Computed values

cadmium-doped GaSb with a dopant concentration of 10^19 cm⁻³, grown at 400 °C and anion share 0.5
functional: VASP (PBEsol with hybrid band edges)
remark: in holes, at the solubility limit
log10 of the doping limit in cm⁻³: 19.14

YCuC (P42/mmc), (001) surface
functional: r2SCAN
surface energy σ: 1.82 J m⁻²

sodium-doped SnS with a dopant concentration of 10^18.6 cm⁻³, grown at 300 °C and anion share 1
functional: VASP (PBEsol with hybrid band edges)
log₁₀ of the hole density in cm⁻³: 18.64
acceptor level EA: 0.00140 eV
supersaturation (μ − μ_sat): -0.266 eV

CuGa₂PS₆ (Cc), element: Cu, temperature: 600, vacancies: 0
functional: PET-MAD, by classical dynamics
remark: an upper limit
base-10 logarithm of the tracer self-diffusion coefficient of copper (or an upper bound on it) in the perfect lattice at 600 K, from molecular dynamics with a universal machine-learning potential: -6.25 cm²/s
log10 of the Cu-ion conductivity (or its upper bound) at 600 K in the defect-free crystal from MD with a universal machine-learning potential: -2.09 S/cm

rubidium scandium sulfide (RbScS₂) (R-3m), phosphorus-for-sulfur substitution (P_S)
functional: r²SCAN+rVV10
emission FWHM at room temperature: 0.40 eV
defect electron-phonon coupling strength (Huang-Rhys S): 15.3

CsThAu4 (P6/mmm), (0001) surface
functional: r2SCAN
surface energy σ: 0.32 J m⁻²

thallium copper oxide (TlCuO) (I-4m2)
functional: r²SCAN+rVV10
net magnetic moment μ: 0.00 Bohr magnetons per atom

ATS-type BPO4 at 420 K and 8 bar, 10% CF4 in N2, emptied to 0.02 bar
functional: our DFT code (rVV10)
working capacity: 0.672 mmol/g
share released: 72.9 %

K2SnWO6 (Fm-3m)
functional: r2SCAN
volume: 12.6 Å^3/atom

anosovite-type Ta₃N₅
functional: r2SCAN
crystal density: 9.95 g cm⁻³
ΔE vs. competing phases: -114 meV/atom
cohesive energy of the solid: 7.25 eV per atom
measured: density 9.85 g/cm³

strontium bromide (SrBr₂) (Pbca)
functional: r²SCAN+rVV10
computed Eg: 5.24 eV

actinium aluminum silicide (AcAlSi) (P-6m2)
functional: r2SCAN
computed Eg: 0.00 eV

homoepitaxial Rh(100) film grown at 570 K and 0.05 ML/s
functional: PBE barriers and bonds in kinetic Monte Carlo
log₁₀ of the surface density of islands in 1/cm²: 12.46
share of the seed surface remaining bare after 1 ML of growth: 11.6 %

chalcopyrite CuAlS₂
functional: r2SCAN
shear elastic modulus: 38 GPa
Young's modulus (Y): 100 GPa

La2ThBi3 (Immm)
functional: r²SCAN+rVV10
crystal density: 8.92 g cm⁻³
cohesive energy of the solid: 4.90 eV per atom
Fermi-level density of states: 0.39 per eV per atom

NiAs-type IrSb
functional: r2SCAN
formation energy per atom: -0.23 eV per atom

Co3Si (Pm-3m)
functional: PBE
maximum local magnetic moment: 0.44 μB
saturation magnetisation μ_0M_s: 0.36 T
magnitude of the spin polarization at the Fermi level: 47 %
ferromagnetic stabilization energy relative to the lowest competing magnetic order: 5 meV per magnetic atom

Sm2Mo2C3 (C2/m)
functional: r2SCAN
formation energy per atom: -0.36 eV per atom

NaLuTe2 (P-3m1)
functional: r2SCAN
computed Eg: 1.61 eV

SrGeTeO₆ (P312)
functional: r²SCAN+rVV10
computed Eg: 4.01 eV

Al2O3: α-Al2O3 with 4 N added and 2 O removed, in charge state −2, structure 1d26dc
functional: our DFT code (PBEsol)
energy relative to the starting structure: -0.38 eV

Sb solute in Cu under −1.5 GPa at T = 350 °C
functional: PBEsol energies in the five-frequency model
remark: positive pressure is hydrostatic tension
impurity diffusion activation energy: 1.80 eV

beryllium-doped BP with a dopant concentration of 10^19.05 cm⁻³, grown at 1100 °C and anion share 0.2
functional: VASP (PBEsol)
log₁₀ of the hole density in cm⁻³: 18.97
acceptor level EA: 0.0710 eV
base-10 logarithm of the equilibrium solubility in cm⁻³: 19.73
supersaturation (μ − μ_sat): -0.306 eV

B2 LiPd
functional: r²SCAN+rVV10
net magnetic moment μ: 0.00 Bohr magnetons per atom

Zr₄P₅Se₃ (P4mm), (001) slab
functional: r²SCAN+rVV10
surface energy σ: 0.42 J m⁻²

Nb₂Mo₃O₁₃Cl₂ (Pm)
functional: r²SCAN+rVV10
computed Eg: 2.08 eV

strontium molybdenum arsenide (SrMo₂As₂) (I4/mmm)
functional: r2SCAN
computed Eg: 0.00 eV

CoPS (P213)
functional: r2SCAN
net magnetic moment μ: 0.00 Bohr magnetons per atom

intermetallic Ca₃Ni₈Ag (R-3m)
functional: r2SCAN
volume: 15.0 Å^3/atom

potassium copper germanide (KCu₄Ge₂) (R-3m), (0001) slab
functional: r2SCAN
surface energy σ: 0.50 J m⁻²

defect complex in monoclinic HfO₂ formed by adding 1 Al and removing 1 Hf and 2 O (q = +1, structure 042237)
functional: our DFT code (PBEsol)
energy relative to the starting structure: 0.03 eV

thallium copper hafnium sulfide (TlCuHfS₃) (Cmcm)
functional: r²SCAN+rVV10
formation energy per atom: -1.17 eV per atom